First-principles data

[r2SCAN] Sc at the Σ9 (221)[1-10] symmetric tilt grain boundary in bcc Mo, most stable site, one solute atom per 0.89 nm²: solute-to-nearest-Mo distance for the Sc solute = 2.80 angstrom, net atomic charge of the Sc solute (Bader) = 1.49 e, Voronoi cell volume of the Sc solute = 19.9 Å3